First-principles data

- ordered Mg₀.₇₅Cd₁.₂₅Si (P-43m, no. 215): PET-OMAD-S (machine-learned potential) bulk modulus 61 GPa
- ThZr₂O₆ (C2/m, no. 12): PBEsol volume 14.4 Å³ per atom
- (110)-oriented Sc₂RuSn surface (P4/mmm, no. 123), 4.5 Å film: r2SCAN work function 3.73 eV
- Hf₁₀In₃Sb₃ (P-62m, no. 189), zinc substitutional on indium (Zn_In), 1 in 6: HSE06 substitution energy 0.06 eV
- MoVS2Se2 (Pm), neutral S-on-Mo antisite (next to 4 S and 2 Se), 24-atom cell, from the pure elements: rVV10 formation energy 5.06 eV
- SrGeF6 (Fm-3m), (110) surface, 8.9 Å film: HSE06 calculated band gap 6.74 eV
- TaRh₄Al₅ (P4/mmm, no. 123): SG4 (remark: doubtful: it includes the strain energy of another functional's geometry) formation energy -0.90 eV per atom
- CaLa₂Pt₂PdSn₃ (Amm2, no. 38): PBEsol calculated band gap 0.00 eV
- Sn₅Ge₈Si (Cm, no. 8), neutral germanium vacancy defect (Vac_Ge) (site 1 of 8), 42-atom cell, from the pure elements: PBEsol formation energy 1.40 eV
- Sc4Zr5 (I4/mmm), (110) surface, 13.5 Å film: HISS (remark: doubtful: it includes the strain energy of another functional's geometry) surface energy 1.14 J/m²
- In₆GaP₄As₃ (Cm, no. 8), neutral arsenic antisite on the indium site (As_In) (site 5 of 6), 42-atom cell: PBEsol (remark: doubtful) net spin moment of the cell 0.106 μB, largest spin moment on one atom 0.019 μB
- cinnabar-type HgSe (P3₂21, no. 154), bismuth substitutional on mercury (Bi_Hg), 1 in 12: PBEsol substitution energy 0.33 eV
- Sr₂Pd₃GaGe₄ (C222, no. 21), calcium substitutional on strontium (Ca_Sr), 1 in 6: PBEsol substitution energy 0.12 eV
- (001)-oriented AgAl surface (P2₁/m, no. 11), 13.3 Å film: PBEsol (remark: doubtful) density of states within about 0.2 eV of the Fermi level 0.259 states/eV per atom
- SrAuSbSe₃ (P2₁/m, no. 11), neutral gold vacancy defect (Vac_Au), 24-atom cell, from the pure elements: r2SCAN+rVV10 (remark: doubtful: it includes the strain energy of another functional's geometry) formation energy 0.63 eV
- (11-20)-oriented Ba₂SnTe₃ surface (P-3m1, no. 164), 11.9 Å film: HSE06 calculated band gap 1.51 eV
- MgLaCoAl₂ (P4/mmm, no. 123), nickel substitutional on cobalt (Ni_Co), 1 in 8: r2SCAN density of states within about 0.4 eV of the Fermi level 0.395 states/eV per atom
- Sr2Ni3 (Immm), (100) surface, 8.4 Å film: PBEsol calculated band gap 0.00 eV
- BaMg₂AgGe (I4mm, no. 107), neutral germanium vacancy defect (Vac_Ge), 25-atom cell, from the pure elements: MACE-MPA-0 (machine-learned potential) formation energy 1.64 eV
- hexagonal Ti₅Si₃: AM05 density of states within about 0.4 eV of the Fermi level 0.725 states/eV per atom
- BaCaAu2 (P4/mmm): HSE06 density of states within about 0.4 eV of the Fermi level 0.576 states/eV per atom
- K2PdS2 (Cmc21), (010) surface, 17.2 Å film: r2SCAN+SOC ionization energy 3.18 eV
- HfSnS2Te2 (P3m1), Cl substituting for Te (site 4 of 4), 1 in 12: HSE06+D3(BJ) (remark: doubtful: it includes the strain energy of another functional's geometry) substitution energy -1.03 eV
- Ta₂Nb₄Si₅ (C2/c, no. 15), neutral niobium antisite on the tantalum site (Nb_Ta), 44-atom cell, from the pure elements: r2SCAN+SOC (remark: doubtful: it includes the strain energy of another functional's geometry) formation energy -0.14 eV
- Ir₃Cu (P4/mmm, no. 123), rhodium substitutional on iridium (Rh_Ir) (next to 12 Ir), 16.7% Rh: LDA density of states within about 0.4 eV of the Fermi level 0.884 states/eV per atom
- TaMoC₂ (P-3m1, no. 164), neutral tantalum vacancy defect (Vac_Ta), 36-atom cell, from the pure elements: HSE06 (remark: doubtful: it includes the strain energy of another functional's geometry) formation energy 4.83 eV
- ordered Hf₀.₅Ti₀.₅N (C2/m, no. 12): LDA density of states within about 0.4 eV of the Fermi level 0.385 states/eV per atom
- RbLiCdS2 (I-4m2): r2SCAN lattice constant a 4.197 Å, lattice constant c 13.85 Å
- YPt₅Pd₂ (Pbam, no. 55), copper substitutional on palladium (Cu_Pd), 1 in 8: r2SCAN+SOC density of states within about 0.4 eV of the Fermi level 0.880 states/eV per atom
- AgSbS2 (P2/c), (100) surface, 9.8 Å film: HSE06 mean distance to the nearest neighbour 2.467 Å, distance between the film's outermost nuclei 8.631 Å, shortest distance between two atoms 2.425 Å
- (110)-oriented Ti₄TaAl₅ surface (P2/m, no. 10), 7.7 Å film: v2-sregTM density of states within about 0.2 eV of the Fermi level 0.938 states/eV per atom
- (001)-oriented Ag₂ZnF₅ surface (Cmcm, no. 63), 15.9 Å film: r2SCAN+D3(BJ) work function 7.02 eV